We ran r2SCAN meta-GGA on the (001) face of orthorhombic NbSn2 (Fddd) (terminated by 2 Sn, with Sn beneath) and found that its work function is 4.79 eV.
We ran r2SCAN+rVV10 on the (10-14) face of rhombohedral Sb16Se3 (R-3m) (Sb-terminated, with Sb, Sb, Se and Sb beneath) and found that its work function is 4.39 eV.
We ran r2SCAN meta-GGA on the (10-10) surface of LuCuSi (P63/mmc) (ending in 2 Lu over CuSi) and found that its work function is 2.78 eV.
We ran r2SCAN meta-GGA on the (101) face of tetragonal La16Ni8O33 (I-4) (O-terminated, with 3 O, O and La beneath) and found that its work function is 4.12 eV.
When the (10-10) face of trigonal Al2Ge2Sr (P-3m1) (Sr-terminated, with AlGe beneath) is calculated with r2SCAN meta-GGA, the work function is 2.33 eV.
We ran r2SCAN meta-GGA on the (001) surface of Pt2NiGe (Fmmm) (ending in Pt2Ni2 over Ge) and found that its work function is 5.12 eV.
We ran r2SCAN meta-GGA on the (103) surface of La6Co13Sn (I4/mcm) (ending in Co over Co, Co, Co, La, Co, 2 Co, La, LaCo, Sn, LaCo, La, 2 Co, Co, La, Co, Co, Co, Co, Co, La and 3 Co) and found that its work function is 3.20 eV.
We ran r2SCAN meta-GGA on the (0001) face of hexagonal CuLaSn (P63/mmc) (CuSn-terminated, with La beneath) and found that its work function is 4.77 eV.
When the (0001) surface of SrNi2Ge (P63/mmc) (ending in half a plane of Sr over Ni) is calculated with r2SCAN meta-GGA, the work function is 2.38 eV.
When the (011) face of orthorhombic FeO4SnZn (Imma) (terminated by a half-occupied layer of Sn, with Zn beneath) is calculated with r2SCAN meta-GGA, the work function is 3.53 eV.
We ran r2SCAN meta-GGA on the (100) face of tetragonal Al4ScY3 (P4/mmm) (terminated by a half-occupied layer of Al, with Y3Sc beneath) and found that its work function is 3.78 eV.
We ran r2SCAN meta-GGA on the (111) face of cubic In2LiRu (Fm-3m) (terminated by a half-occupied layer of Li, with In beneath) and found that its work function is 3.51 eV.
When the (210) face of cubic N4TiV3 (Pm-3m) (V2N2-terminated, with TiVN2 beneath) is calculated with r2SCAN meta-GGA, the work function is 3.57 eV.
We ran r2SCAN meta-GGA on the (0001) surface of silver subfluoride (Ag2F) (P-3m1) (ending in half a plane of F over Ag) and found that its work function is 6.62 eV.
When the (001) face of tetragonal B2La3N3Ni2 (I4/mmm) (LaN-terminated, with LaN and B beneath) is calculated with r2SCAN meta-GGA, the work function is 1.71 eV.
We ran r2SCAN meta-GGA on the (102) face of tetragonal AsLaMoO (P4/nmm) (MoO-terminated, with As beneath) and found that its work function is 3.23 eV.
When the (011) face of orthorhombic CuLa2Pd (Amm2) (terminated by a half-occupied layer of La, with La and Pd beneath) is calculated with r2SCAN meta-GGA, the work function is 2.62 eV.
We ran r2SCAN meta-GGA on the (10-11) face of rhombohedral HfNi3 (R-3m) (terminated by 2 Ni, with Ni beneath) and found that its work function is 4.58 eV.
When the (101) face of molybdenum borosilicide (T2) (terminated by a half-occupied layer of Si, with Mo beneath) is calculated with r2SCAN meta-GGA, the work function is 4.32 eV.
When the (001) face of tetragonal Al4Ba (I4/mmm) (Ba-terminated, with Al beneath) is calculated with r2SCAN meta-GGA, the work function is 1.94 eV.
We ran r2SCAN meta-GGA on the (10-11) surface of Mg3FeAl9Si5 (P-62m) (ending in Al over MgSi) and found that its work function is 4.27 eV.
When the (001) face of tetragonal AuGaLaMg2 (I4mm) (terminated by a half-occupied layer of Au, with 2 Mg beneath) is calculated with r2SCAN meta-GGA, the work function is 3.86 eV.
When the (110) face of cubic Laves phase Al2Eu (EuAl-terminated, with Al beneath) is calculated with r2SCAN meta-GGA, the work function is 3.03 eV.
When the (21-34) face of rhombohedral In3O6V (R-3) (InO-terminated, with InO and O beneath) is calculated with r2SCAN meta-GGA, the work function is 4.43 eV.
We ran r2SCAN meta-GGA on the (111) face of Heusler AlCo2Ti (terminated by a half-occupied layer of Co, with Ti beneath) and found that its work function is 3.65 eV.
When the (010) face of orthorhombic Al3Cu2FeHfZr2 (Amm2) (Zr-terminated, with Cu beneath) is calculated with r2SCAN meta-GGA, the work function is 3.48 eV.
We ran r2SCAN meta-GGA on the (20-1) face of monoclinic Al3Co2La3 (C2/m) (terminated by a half-occupied layer of La, with La and Al beneath) and found that its work function is 2.59 eV.
When the (001) surface of LaMg4Rh (Pmma) (ending in Mg over 2 Mg) is calculated with r2SCAN meta-GGA, the work function is 3.49 eV.
When the (001) face of orthorhombic barium monogermanide (Cmcm) (BaGe-terminated, with BaGe beneath) is calculated with r2SCAN meta-GGA, the work function is 2.43 eV.
When the (100) face of cubic Fe4PtW (F-43m) (terminated by a half-occupied layer of Fe, with W beneath) is calculated with r2SCAN meta-GGA, the work function is 4.18 eV.
We ran r2SCAN+rVV10 on the (01-12) face of rhombohedral Bi8Se3 (R-3m) (Se-terminated, with Bi beneath) and found that its work function is 4.21 eV.
When the (10-10) face of hexagonal CuHoIn (P-62m) (terminated by a half-occupied layer of CuHoIn, with In beneath) is calculated with r2SCAN meta-GGA, the work function is 3.97 eV.